First-principles data

Compound; Space group; System; Functional; Remark; Mean electron effective mass [m_e]
Ca2TiSnO6; I4/m, tetragonal; -; DFT-PBE; -; 0.68
NiWO4; P2/c, monoclinic; -; DFT-r2SCAN; -; 0.97
KBiHf2O6; Pmm2, orthorhombic; +3% strain along [100], no Poisson relaxation; DFT-PBEsol; doubtful; 1.39
Li2BiNbO6; R3, rhombohedral; -; DFT-r2SCAN; -; 0.70
KAuSeO6; P312, trigonal; 12 GPa; mBJ; -; 2.36
HfZrTi2O8; C2/m, monoclinic; -; DFT-PBEsol; -; 1.09
MgCdAl4O8; F-43m, cubic; -; DFT-PBEsol; -; 0.34
CdZnSSe; P3m1; +1.5% biaxial strain in the (11-20) plane; DFT-r2SCAN; -; 0.14
AlN; F-43m; +1% biaxial strain in the (111) plane; WC; -; 0.36
Sr2ZrTiO6; P4/mmm, tetragonal; -; DFT-PBE; -; 0.63
Li2SnCSiO7; P21/m, monoclinic; -; DFT-PBE; -; 0.62
CsPbBr2Cl; P4/mmm, tetragonal; +1.6% biaxial strain in (100), no Poisson relaxation; DFT-PBEsol; -; 0.21
Cu4In3GaO8; P-3m1, trigonal; -0.75% isotropic strain within the (0001) plane; DFT-PBEsol; -; 0.47
NiSnV2O8; C2/m, monoclinic; -; DFT (LDA); doubtful; 2.85
PbGeSSe; Pmn21, orthorhombic; -; DFT-PBE; -; 0.15
ordered Cs0.5Li0.5I; P-3m1, trigonal; -; DFT-r2SCAN; -; 0.42
ordered Ga0.5Al0.5N; P3m1, trigonal; using the InAlN2 cell parameters; LAK; -; 0.21
BiTaSe4; C2/c, monoclinic; -; DFT-PBE; -; 0.38
ordered MoSe1.75Te0.25; Pm, monoclinic; +4.5% biaxial strain in (001), no Poisson relaxation; PBE+D3(BJ); -; 0.67
Sr2InVO6; Fm-3m, cubic; using the Sr2InTaO6 cell parameters; mBJ; doubtful; 3.52
Na2NiO2; I4/mmm, tetragonal; -; DFT-PBE; -; 2.57
SrCaSn; Pnma; -; DFT-PBE; -; 0.21
Pb3SnTi2O9; Cm, monoclinic; +1% strain along [010], no Poisson relaxation; DFT (LDA); doubtful; 1.23
CaCO3; Pnma, orthorhombic; -1.6% isotropic strain within the (001) plane; r2SCAN+D3(BJ); -; 1.26